Calculated properties

With MS0, we obtain for GeLi₂RaSe₃Te (Cm, monoclinic) a hole mass (harmonic mean over directions) of 0.820 m_e.